Simulation summary

Formula & Space group & System & Functional & Surface energy γ [J m-2] \\
\hline
Sr2Ga3Sn & Fmmm & (111) surface & r2SCAN meta-GGA & 0.72 \\
K$_2$VTe$_3$O$_{12}$ & #166 & (11$\bar{2}$3) surface & r2SCAN meta-GGA & 0.78 \\
Ca$_2$Sb$_2$O$_7$ & #74 & (110) surface & r²SCAN+rVV10 & 1.51 \\
Mn$_2$Co$_3$Al & #164 & (10$\bar{1}$2) surface & r2SCAN meta-GGA & 2.33 \\